[PBE] Ga3AlN4 [R3m, No. 160]: electron band mass = 0.17 m_e
[PBE] InNaO [P4/mmm, No. 123]: volume = 18 A^3/atom
[PBEsol] Ga4Sb3As [P-43m, No. 215]: a-axis lattice constant = 6.004 angstrom, density = 5.518 g/cm3, average nearest-neighbor distance ⟨d_NN⟩ = 2.554 angstrom
[PET-OMat-S (machine-learned potential)] Li2BiNbO6 [R3, No. 146]: G_VRH = 64.24 GPa, polycrystalline Young's modulus (Hill) = 159.7 GPa, elastic stiffness constant C11 = 177.1 GPa, elastic stiffness constant C12 = 51.84 GPa, elastic stiffness constant C13 = 68.60 GPa, elastic stiffness constant C33 = 205.0 GPa
[r2SCAN] baddeleyite-type titanium(IV) oxide: mean distance between the titanium site and the 7 closest atoms = 2.027 angstrom
[PBEsol] SnHfSiO6 [P2, No. 3]: volume = 20 A^3/atom
[revPBE] Ta2TiC3 [P-3m1, No. 164]: mean density of states in a window of roughly ±0.2 eV centred on E_F = 0.324 states/eV per atom
[PET-OMAD-S+D3(BJ) (machine-learned potential)] WMoS4 [P-6m2, No. 187], -3% biaxial strain in the (0001) plane: volume = 16 A^3/atom
[LDA] Ga2AlSbAs2 [I-4m2]: wavenumber of the lowest-lying optical phonon at the Brillouin zone centre (negative if imaginary) = 58.48 cm-1
[PBE] HfZr3O8 [Amm2, No. 38], -2% biaxial strain in the (001) plane: strain energy per atom = 16.82 meV/atom, mean in-plane stress σ_∥ (positive = tensile) = -11.69 GPa
[rSCAN] LiFeNb2O6 [Pmm2], at 8 GPa: mean density of states in a window of roughly ±0.2 eV centred on E_F = 0.206 states/eV per atom, spin polarization P close to the Fermi level = -69.70 %, largest atomic spin magnetic moment = 3.383 μ_B
[PBE] WN [P-6m2], on the lattice of TaN: mean density of states in a window of roughly ±0.2 eV centred on E_F = 0.546 states/eV per atom, Fermi velocity averaged over the Fermi surface = 6.603 10⁵ m/s, G_VRH = 126.9 GPa, polycrystalline Young's modulus (Hill) = 332.5 GPa, elastic stiffness constant C11 = 503.3 GPa, elastic stiffness constant C12 = 130.1 GPa; vs measured: unstrained WN (phase not stated): Young's modulus = 390 GPa (single crystal)
[r2SCAN] AgInSn2 [P-6m2], -2% uniaxial strain along [11-20]: a-axis lattice constant = 4.499 angstrom, cell length c = 12.09 angstrom, density = 7.340 g/cm3, average nearest-neighbor distance ⟨d_NN⟩ = 2.902 angstrom, shortest In–neighbor distance in the first coordination shell = 2.976 angstrom, longest In bond length in the first coordination shell = 3.341 angstrom
[rev-vdW-DF2] Mg2TiO4 (dimagnesium titanate) [Fd-3m, No. 227], on the lattice of Mg2SiO4: electron band mass = 2.11 m_e
[PET-OMat-S (machine-learned potential)] Pt3NiSi4 [Pm] (remark: without LO-TO splitting): highest-frequency Γ mode without LO–TO splitting = 426 cm-1
[PET-OMat-S (machine-learned potential)] W5MoN6 [P-6m2, No. 187], +1.5% biaxial strain in the (0001) plane, other dimensions held: strain energy per atom = 11.07 meV/atom, mean in-plane stress σ_∥ (positive = tensile) = 11.05 GPa
[rev-vdW-DF2] Cd2ZnSe3 [I4/mmm, No. 139] (remark: doubtful): mean density of states in a window of roughly ±0.2 eV centred on E_F = 0.236 states/eV per atom
[HSE06@PBE] Cs2LiInCl6 [P4/mmm, No. 123], +3.6% uniaxial strain along [110]: computed E_g (direct) = 2.397 eV
[PBEsol] CdMgSe2 [P3m1]: computed E_g (direct) = 1.296 eV
[MACE-MPA-0 (machine-learned potential)] MnVC2 [P-6m2] (remark: without LO-TO splitting): highest-frequency Γ mode without LO–TO splitting = 510 cm-1
[GFN1-xTB (tight binding)] Ga3AlO6 [Cm, No. 8], -3.6% uniaxial strain along [010]: volume = 11 A^3/atom
[PBE] HfTa [P4/mmm]: a-axis lattice constant = 2.949 angstrom, cell length c = 4.686 angstrom, density = 14.65 g/cm3, average nearest-neighbor distance ⟨d_NN⟩ = 2.949 angstrom
[LDA] RbAsTe2 [P4/mbm, No. 127]: mean density of states in a window of roughly ±0.2 eV centred on E_F = 0.692 states/eV per atom
[LDA] CoAl (cobalt monoaluminide) [R-3m, No. 166], +0.75% uniaxial strain along [11-20]: net spin moment = 0.2 μB per atom